{"compound": "kotulskite (PdTe)", "method": "r2SCAN", "Drude plasma energy ħΩ_p [eV]": 5.38, "square root of the mean-square Fermi velocity [×10⁵ m/s]": 6.17, "product of resistivity and mean free path [×10⁻¹⁶ Ω m²]": 11.8, "lowest Drude plasma frequency [eV]": 4.94, "highest plasma frequency ωp in any direction [eV]": 6.17, "electrical resistivity times electron mean free path (ρ·λ) for transport along the best axis [×10⁻¹⁶ Ω m²]": 8.51}
{"compound": "orthorhombic ordered Hf0.5Zr0.5Ir", "space_group": "Cmcm", "method": "r2SCAN", "Drude plasma energy ħΩ_p [eV]": 4.14, "square root of the mean-square Fermi velocity [×10⁵ m/s]": 6.13, "product of resistivity and mean free path [×10⁻¹⁶ Ω m²]": 18.3, "lowest Drude plasma frequency [eV]": 2.18, "highest plasma frequency ωp in any direction [eV]": 5.74, "electrical resistivity times electron mean free path (ρ·λ) for transport along the best axis [×10⁻¹⁶ Ω m²]": 10.3}
{"compound": "rhombohedral Sc8PTe3Se3", "space_group": "R-3m", "method": "r2SCAN", "Drude plasma energy ħΩ_p [eV]": 2.21, "square root of the mean-square Fermi velocity [×10⁵ m/s]": 3.30, "product of resistivity and mean free path [×10⁻¹⁶ Ω m²]": 36.0, "lowest Drude plasma frequency [eV]": 1.49, "highest plasma frequency ωp in any direction [eV]": 2.49, "electrical resistivity times electron mean free path (ρ·λ) for transport along the best axis [×10⁻¹⁶ Ω m²]": 28.2}
{"compound": "tetragonal Mg4Bi", "space_group": "I4/m", "method": "r2SCAN", "Drude plasma energy ħΩ_p [eV]": 6.09, "square root of the mean-square Fermi velocity [×10⁵ m/s]": 10.4, "product of resistivity and mean free path [×10⁻¹⁶ Ω m²]": 14.4, "lowest Drude plasma frequency [eV]": 6.08, "highest plasma frequency ωp in any direction [eV]": 6.10, "electrical resistivity times electron mean free path (ρ·λ) for transport along the best axis [×10⁻¹⁶ Ω m²]": 14.3}
{"compound": "cubic Ti2VMo", "space_group": "F-43m", "method": "r2SCAN", "Drude plasma energy ħΩ_p [eV]": 5.77, "square root of the mean-square Fermi velocity [×10⁵ m/s]": 4.11, "product of resistivity and mean free path [×10⁻¹⁶ Ω m²]": 6.62, "current spin polarization [%]": 16}
{"compound": "tetragonal ScFeRuP2", "space_group": "I-4m2", "method": "r2SCAN", "Drude plasma energy ħΩ_p [eV]": 4.02, "square root of the mean-square Fermi velocity [×10⁵ m/s]": 4.38, "product of resistivity and mean free path [×10⁻¹⁶ Ω m²]": 14.8, "lowest Drude plasma frequency [eV]": 3.50, "highest plasma frequency ωp in any direction [eV]": 4.90, "electrical resistivity times electron mean free path (ρ·λ) for transport along the best axis [×10⁻¹⁶ Ω m²]": 10.7}
{"compound": "Ni3Bi2Se2", "space_group": "C2/m", "method": "r2SCAN", "Drude plasma energy ħΩ_p [eV]": 3.57, "square root of the mean-square Fermi velocity [×10⁵ m/s]": 5.50, "product of resistivity and mean free path [×10⁻¹⁶ Ω m²]": 22.9, "lowest Drude plasma frequency [eV]": 3.06, "highest plasma frequency ωp in any direction [eV]": 3.95, "electrical resistivity times electron mean free path (ρ·λ) for transport along the best axis [×10⁻¹⁶ Ω m²]": 18.2}
{"compound": "monoclinic La4Rh2In5", "space_group": "P2/m", "method": "r2SCAN", "Drude plasma energy ħΩ_p [eV]": 3.34, "square root of the mean-square Fermi velocity [×10⁵ m/s]": 4.56, "product of resistivity and mean free path [×10⁻¹⁶ Ω m²]": 21.4, "lowest Drude plasma frequency [eV]": 2.89, "highest plasma frequency ωp in any direction [eV]": 4.06, "electrical resistivity times electron mean free path (ρ·λ) for transport along the best axis [×10⁻¹⁶ Ω m²]": 15.2}